DFT results

Within r²SCAN, Ni9SnZr2 (P4/mmm) is found to have a shear modulus of elasticity of 90.9 GPa, an E of 235 GPa, a Poisson's ratio σ of 0.29, a mass per unit volume of 9.02 g/cc, a bulk modulus −V(∂P/∂V) of 187 GPa and a universal anisotropy factor AU of 0.27.

Nb4Ta3W (P4/mmm) was studied in r²SCAN, where its shear modulus of elasticity equals 49.1 GPa, its E equals 136 GPa, its Poisson's ratio σ equals 0.39, its mass per unit volume equals 12.9 g/cc, its bulk modulus −V(∂P/∂V) equals 201 GPa and its universal anisotropy factor AU equals 0.20.

Within r2SCAN+rVV10, Ba3NSn (P63/mmc) is found to have a shear modulus of elasticity of 9.4 GPa, an E of 25.2 GPa, a Poisson's ratio σ of 0.34, a mass per unit volume of 5.37 g/cc, a bulk modulus −V(∂P/∂V) of 25.5 GPa and a universal anisotropy factor AU of 4.5.

Within r²SCAN, InPd4Sc2Y (R-3m) is found to have a shear modulus of elasticity of 32.7 GPa, an E of 89.6 GPa, a Poisson's ratio σ of 0.37, a mass per unit volume of 8.04 g/cc, a bulk modulus −V(∂P/∂V) of 115 GPa and a universal anisotropy factor AU of 0.27.